Task: estimate the r2SCAN+rVV10 result for amorphous In65Zn18Ga11Sn6 oxide (remark: a learned potential made the glass).
Answer: mass density (ρ) 6.542 g/cc, Young modulus 109 GPa, mean number of nearest neighbours around a cation 5.25, average bond length 2.102 angstrom and formation energy -1.77 eV per atom

Q: What does r2SCAN+rVV10 give for a-Hf₂₀.₁Y₈.₄Al₇.₁La₆.₃O₂₉.₁N₂₉.₁ (remark: a learned potential made the glass)?
A: The mass density (ρ) is 7.342 g/cc, the Young modulus is 121 GPa, the mean number of nearest neighbours around a cation is 5.50, the average bond length is 2.205 angstrom and the formation energy is -2.61 eV per atom.

Task: estimate the r2SCAN with HSE06's shift result for a-GeTeSe (atomic ratio Ge:Te:Se = 31:21:48) (remark: a learned potential made the glass).
Answer: real part of the refractive index at 1550 nm 2.854

Task: estimate the r2SCAN+rVV10 result for a-Ta₂₀.₉Ti₆.₉Si₂.₁O₇₀.₁ (remark: a learned potential made the glass).
Answer: mass density (ρ) 6.631 g/cc, Young modulus 94.1 GPa, mean number of nearest neighbours around a cation 5.51, average bond length 1.935 angstrom and formation energy -3.07 eV per atom

Q: What does r2SCAN with HSE06's shift give for amorphous Al38Hf33Si29 oxynitride with 18% N (remark: a learned potential made the glass)?
A: The theoretical optical band gap (Tauc) is 4.96 eV and the real part of the refractive index at 633 nm is 1.883.

Task: estimate the r2SCAN+rVV10 result for amorphous Si70Mg30 oxide (remark: a learned potential made the glass).
Answer: mass density (ρ) 2.571 g/cc, Young modulus 82.0 GPa, mean number of nearest neighbours around a cation 4.22, average bond length 1.760 angstrom and formation energy -2.95 eV per atom

Q: What does r2SCAN+rVV10 give for a-B₂₆.₅Mg₁₆.₉O₅₆.₆ (remark: a learned potential made the glass)?
A: The mass density (ρ) is 2.418 g/cc, the Young modulus is 73.2 GPa, the mean number of nearest neighbours around a cation is 3.92, the average bond length is 1.725 angstrom and the formation energy is -2.71 eV per atom.

Task: estimate the r2SCAN result for FeCoB amorphous alloy (atomic ratio Fe:Co:B = 50:36:14) (remark: a learned potential made the glass).
Answer: mass density (ρ) 7.869 g/cc, average number of nearest neighbors per atom 12.5, average bond length 2.488 angstrom and formation energy 0.0346 eV per atom

Q: What does r2SCAN+rVV10 give for a-In₁₉.₉Sn₁₂.₇Ga₄.₉O₆₂.₅ (remark: a learned potential made the glass)?
A: The mass density (ρ) is 6.566 g/cc, the Young modulus is 109 GPa, the mean number of nearest neighbours around a cation is 5.61, the average bond length is 2.100 angstrom and the formation energy is -1.80 eV per atom.

Task: estimate the r2SCAN result for a-Hf₁₇.₅La₇.₉Si₇.₂Ta₁.₇O₆₅.₆ (remark: a learned potential made the glass).
Answer: static relative permittivity 15.1

Task: estimate the r2SCAN with HSE06's shift result for a-AsTeSe (atomic ratio As:Te:Se = 50:42:8) (remark: a learned potential made the glass; this method failed a lab check: Tauc gap, between like materials).
Answer: theoretical optical band gap (Tauc) 0.781 eV

Task: estimate the a learned potential result for amorphous Ge27Si13Te60.
Answer: mass density (ρ) 4.878 g/cc, number density (ρN) 29.43 atoms/nm³ and average number of nearest neighbors per atom 2.838

Task: estimate the r2SCAN result for a-Al₃₂.₆Si₅.₄Hf₃.₃O₄₃.₄N₁₅.₃ (remark: a learned potential made the glass).
Answer: static relative permittivity 9.56

Task: estimate the r2SCAN+rVV10 result for amorphous Sn75In16Zn9 oxide (remark: a learned potential made the glass).
Answer: mass density (ρ) 6.572 g/cc, Young modulus 128 GPa, mean number of nearest neighbours around a cation 5.73, average bond length 2.078 angstrom and formation energy -1.74 eV per atom

Task: estimate the r2SCAN with HSE06's shift result for a-In₁₄.₅Sn₁₄.₁Ga₈.₆O₆₂.₈ (remark: a learned potential made the glass).
Answer: real part of the refractive index at 633 nm 2.063

Q: What does r2SCAN give for a-Sn₂₂.₁Si₅.₅Ga₃.₄In₃.₄O₆₅.₅ (remark: a learned potential made the glass)?
A: The static relative permittivity is 12.9.

Task: estimate the r2SCAN+rVV10 result for amorphous Sb19As12Te38Se31 (remark: a learned potential made the glass).
Answer: mass density (ρ) 5.338 g/cc, Young modulus 18.2 GPa, average number of nearest neighbors per atom 2.49, average bond length 2.693 angstrom and formation energy -0.0196 eV per atom

Q: What does r2SCAN with HSE06's shift give for a-Hf₁₇Si₁₆.₃O₆₆.₇ (remark: a learned potential made the glass)?
A: The theoretical optical band gap (Tauc) is 5.97 eV and the real part of the refractive index at 633 nm is 1.768.

Task: estimate the r2SCAN result for a-Al₁₇.₄Si₁₃Hf₅.₈O₆₃.₈ (remark: a learned potential made the glass).
Answer: static relative permittivity 7.94

Q: What does r2SCAN give for a-Si₂₆.₇Ba₇.₆Y₃.₈O₅₁.₉N₉.₉ (remark: a learned potential made the glass)?
A: The static relative permittivity is 8.70.

Q: What does HSE06 give for a-Si₂₄.₆La₁₀.₅O₆₄.₉ (remark: a learned potential made the glass)?
A: The theoretical band gap including tail states is 5.97 eV.

Q: What does r2SCAN+rVV10 give for a-Sn₂₆.₅Mg₁₀.₃O₆₃.₂ (remark: a learned potential made the glass)?
A: The mass density (ρ) is 5.816 g/cc, the Young modulus is 132 GPa, the mean number of nearest neighbours around a cation is 5.60, the average bond length is 2.060 angstrom and the formation energy is -2.01 eV per atom.

Task: estimate the r2SCAN+rVV10 result for a-Si₁₈.₈Ge₇.₄Al₅.₇Ca₃.₅O₆₄.₅ (remark: a learned potential made the glass).
Answer: mass density (ρ) 2.760 g/cc, Young modulus 65.9 GPa, mean number of nearest neighbours around a cation 4.30, average bond length 1.794 angstrom and formation energy -2.75 eV per atom

Task: estimate the r2SCAN with HSE06's shift result for a-Zr₁₉Nb₁₁Ba₂.₃O₆₇.₇ (remark: a learned potential made the glass).
Answer: theoretical optical band gap (Tauc) 4.39 eV and real part of the refractive index at 633 nm 2.160

Q: What does r2SCAN+rVV10 give for amorphous Ta50Nb31Hf19 oxide (remark: a learned potential made the glass)?
A: The mass density (ρ) is 6.667 g/cc, the Young modulus is 80.3 GPa, the mean number of nearest neighbours around a cation is 5.81, the average bond length is 1.989 angstrom and the formation energy is -3.07 eV per atom.

Q: What does r2SCAN with HSE06's shift give for a-Ta₂₄.₉Nb₃.₇O₇₁.₄ (remark: a learned potential made the glass)?
A: The theoretical optical band gap (Tauc) is 4.52 eV and the real part of the refractive index at 633 nm is 2.131.

Task: estimate the r2SCAN result for amorphous In69Sn19W7Mg5 oxide (remark: a learned potential made the glass).
Answer: static relative permittivity 15.3

Q: What does r2SCAN with HSE06's shift give for a-Ta₂₀.₇Zn₁₃.₈O₆₅.₅ (remark: a learned potential made the glass)?
A: The theoretical optical band gap (Tauc) is 4.73 eV and the real part of the refractive index at 633 nm is 2.075.

Q: What does r2SCAN+rVV10 give for a-Sn₁₉.₂Ga₁₀In₄.₁Zn₃.₇O₆₃.₁ (remark: a learned potential made the glass)?
A: The mass density (ρ) is 6.245 g/cc, the Young modulus is 124 GPa, the mean number of nearest neighbours around a cation is 5.35, the average bond length is 2.032 angstrom and the formation energy is -1.80 eV per atom.

Task: estimate the r2SCAN with HSE06's shift result for amorphous Si42Al31B16Mg11 oxide (remark: a learned potential made the glass).
Answer: theoretical optical band gap (Tauc) 6.58 eV and real part of the refractive index at 633 nm 1.559

Task: estimate the r2SCAN+rVV10 result for a-GeSeS (atomic ratio Ge:Se:S = 8:77:15) (remark: a learned potential made the glass).
Answer: mass density (ρ) 3.959 g/cc, Young modulus 13.1 GPa, average number of nearest neighbors per atom 2.16, average bond length 2.326 angstrom and formation energy 0.0242 eV per atom

Task: estimate the r2SCAN with HSE06's shift result for a-Si₂₆.₇Y₈.₉O₅₉.₉N₄.₅ (remark: a learned potential made the glass).
Answer: theoretical optical band gap (Tauc) 5.70 eV and real part of the refractive index at 633 nm 1.670